Simulation summary

HSE06 predicts that an indium-on-phosphorus antisite defect (In_P) in InP (charge 0, spin 1, about C3v symmetry, nucleus: P with 4 In at 2.56 to 2.57 Å, 4.19 Å from the atom with the most spin, mean of 6 alike) (remark: the isotropic part lacks core polarization) has an A_iso(³¹P) of 39.7 MHz and a ³¹P dipolar HFC A_dip (A∥ = A_iso + 2A_dip) of 11.8 MHz.
r²SCAN+rVV10 with HSE06 band edges predicts that beryllium incorporated on the zinc sublattice (Be_Zn) in ZnTe (under the most favourable growth conditions for the dopant, Δμ_Be = -0.92 eV and Δμ_Zn = -1.07 eV relative to the elemental phases) (remark: not checked against measurements) has a formation energy at the VBM for charge state 0 of 0.11 eV and a formation energy (EF = Eg/2) of 0.11 eV.
r²SCAN+rVV10//rev-vdW-DF2 gives the reaction BH3* → BH2* + H* on Mo(110) precovered with 6.2 I per nm² (1.12 nm² cell) (remark: the same calculation in rev-vdW-DF2 missed its lab check on clean surfaces' barriers; any barrier to entering the layer is left out) an apparent activation energy relative to the gas-phase reactant of -2.04 eV.
r²SCAN ΔSCF on HSE06 geometries predicts that an O atom (bonded to 2 Al at 1.84 to 1.87 Å and 1 Ga at 1.85 Å; 3.0 Å from the defect's centre; 0.8 Å into the amorphous Al2O3 from the interface at the Ga face (0001) of Al0.25Ga0.75N) at a Ga dangling bond (backed by three N) with added OH (charge 0; 0.3 Å into the amorphous Al2O3 from the interface at the Ga face (0001) of Al0.25Ga0.75N) in a stack of Al2O3 on Al0.25Ga0.75N(0001) (remark: atoms' shifts narrowly missed their lab check; one small model of the interface; the glass has partly ordered) has an O 1s XPS peak shift toward higher binding energy from the average position inside the amorphous Al2O3 before the defect is introduced of -0.28 eV.
ωB97M-V/SMD//B3LYP-D4 gives the second transition state in the aqueous oxidation of the Si-Si bond of SiH(SiH3)2-SiH3 (a cluster model of silicon) by H2O2 (6 further explicit waters, etchant at 1 mol/L, multistep oxidation; at this point: Si-O forms, Si-Si breaks, O-O breaks and H transfer) a Wiberg bond order (WBO) of the silicon–silicon bond to the leaving group of 0.69, a net atomic charge of the silicon centre from intrinsic atomic orbitals of -0.03 e, a charge of the departing Si atom in the intrinsic atomic orbital basis of 0.67 e and a Wiberg index of the developing Si···O bond of 0.17.
LAK on r²SCAN geometries predicts that an In atom (bonded to 6 O; 2.69 Å from the defect) at interstitial H (charge -1; as a hydroxyl; nearest metals In at 2.4 Å, In at 2.7 Å, In at 2.7 Å, In at 2.8 Å and Zn at 2.8 Å) in amorphous ternary oxide containing indium and zinc in a mole ratio of 2 to 1 (remark: such values missed their lab check, which had only other elements; a learned potential made the glass; the structure isn't a minimum in HSE06; it may ionize in a larger cell; metals trap two of the electrons, and in HSE06 such forms are almost never as stable as charge +1) has a ¹¹⁵In quadrupolar coupling constant C_Q of -196 MHz.
GGA-PBEsol predicts that a 5-atom Ru cluster on Si(111), with one CH3 on each top Si atom (unreacted with the surface) (remark: the same calculation in r2SCAN+rVV10 missed its lab check; may include a change of the surface itself; an atom lies within the surface; the lowest form lies wholly beneath the top layer; the two forms lie at unlike depths, so it's no preference of shape; the flat form isn't level) has a total energy difference, heaped or upright configuration minus flat-lying configuration of 15.35 eV.
HSE06 ΔSCF on r²SCAN+rVV10 geometries predicts that an F atom (in F5W; bonded to W, and to Ga of the surface) of the adsorbed product of the step WF6 → WF5* + F* on clean GaN(10-10) (at a coverage of 1.01/nm²) (remark: not checked against measurements; the product may have lower forms) has a F 1s core-electron binding energy shift (ΔCEBE) relative to F bound to W in an isolated WF6 molecule of -2.63 eV.
HSE06 predicts that interstitial H near the interface of nitrided SiO2 on Si0.75Ge0.25(110) strained to Si (site in a-SiO2 at 5.1 Å from interface no. 2, bound to 1 O in the +1 state and to 1 Si in the -1 state) (remark: one site in one model; one charge is only metastable; its depth differs with its charge; this method missed its lab check) has an ε(0/-1) − E_VBM, a-SiO2 of 3.40 eV and an EC − Et (0/-1, a-SiO2) of 4.08 eV.
transition-state theory on r²SCAN+rVV10 gives the reaction Si2H6(g) → SiH3* + SiH3* (dissociative adsorption; SiH3 goes to the Ga atom and SiH3 to the As atom) at two top atoms that face each other across a trough (bare Ga and bare As) on clean GaAs(110) surface (A = 1.35 nm² per surface cell) (remark: this method missed its lab check on barriers) a log10(rate/s⁻¹) per free site from the gas at 1 Torr, 400 °C of -6.3, a log10(rate/s⁻¹) per free site from the gas at 1 Torr, 550 °C of -4.8, a log10(rate/s⁻¹) per free site from the gas at 1 Torr, 700 °C of -3.8, a log k (base 10, s⁻¹) referenced to the adsorbed state, T = 400 °C of 0.3, a log k (base 10, s⁻¹) referenced to the adsorbed state, T = 550 °C of 2.5 and a log k (base 10, s⁻¹) referenced to the adsorbed state, T = 700 °C of 4.0.
RPBE//rev-vdW-DF2 gives the reaction SiH4* → SiH3* + H* on Si-terminated NbSi2(10-12) precovered with 7.8 CH3 per nm² (1.53 nm² cell) (remark: the surface itself rearranges; the layer rearranges into a higher form than its reference, and a lower one may exist; may include a further rebuilding of the surface; the reactant is unbound in this method, so this means little) an activation barrier relative to the adsorbed reactant of 0.02 eV.
r²SCAN ΔSCF gives the O atom (of those within 4 Å) whose 1s level changes most at interstitial H (charge -1) in amorphous ternary oxide containing gallium and zinc in a mole ratio of 1 to 2 (remark: not checked against measurements; a learned potential made the glass; without the cell's charged background, about 0.2 eV higher per unit of positive charge; some sites include a lasting rearrangement of the glass; most sites probably have a lower form) a mean O 1s core-level binding-energy shift over 29 sites (relative to the O mean in the defect-free film) of -0.29 eV, an Eb(O 1s, lowest of 29 sites) − Eb(O 1s, defect-free film mean) of -1.24 eV, a ΔBE(O 1s) relative to the O mean in the defect-free film (max of 29 sites) of 0.56 eV, an O 1s core-level binding energy shift relative to the O average in the defect-free film, averaged over the 6 sites bonded to 2 Ga and 1 Zn of -0.22 eV, an O 1s core-level binding energy shift relative to the O average in the defect-free film, averaged over the 8 sites bonded to 1 Ga and 2 Zn of -0.38 eV and an O 1s core-level binding energy shift relative to the O average in the defect-free film, averaged over the 6 sites bonded to 1 Ga and 3 Zn of -0.09 eV.
DD-PBE0 on HSE06 geometries predicts that silicon incorporated on the aluminum sublattice adjacent to carbon incorporated on the oxygen sublattice (Si_Al–C_O) in alpha-Al2O3 (charge 0, spin 1/2, about C1 symmetry, nucleus: Si with 5 O at 1.79 to 1.99 Å and 1 C at 1.80 Å, part of the defect, 1.8 Å from the atom with the most spin) has a Voronoi spin population of the atom of 0.011 electrons.
RPBE on r²SCAN geometries gives chromium diffusion via vacancies in ScAl [#221] (on the Sc sublattice, in a pair with one Sc vacancy) (remark: the same calculation in r2SCAN missed its lab check; the whole cell distorts, so it may depend on the cell's size; an upper bound) an extrinsic diffusion activation energy (fixed vacancy concentration) of 1.31 eV.
HSE06 + transition-state theory with a kT/h prefactor gives a Si dangling bond (backed by two Si and one O) near the interface of HfSiO4 on Si(001) (0.7 Å into the Si from interface 1, the upper (001) face of Si against HfSiO4, total charge 0, reaction: Si-H + HF → Si-F + H2) (remark: one path at one site in one model; not checked against measurements) a log10(k_forward [s⁻¹]), ZPE included, at 125 °C of 6.5, a log10(k_forward [s⁻¹]), ZPE included, at 400 °C of 9.4, a log10 k_−1 (k_−1 in s⁻¹, reverse step, ZPE-corrected) at 125 °C of -7.3 and a log10 k_−1 (k_−1 in s⁻¹, reverse step, ZPE-corrected) at 400 °C of 1.2.
r²SCAN-D4/SMD//B3LYP-D4 with no outer waters predicts that the aqueous conversion of [NiCl4(H2O)2]⁻ (octahedral, doublet) to [NiCl4(H2O)]⁻ (square pyramidal, doublet) (balanced by liquid water) (remark: not checked against measurements) has a standard Gibbs energy change at 25 °C of 4.3 kJ mol⁻¹.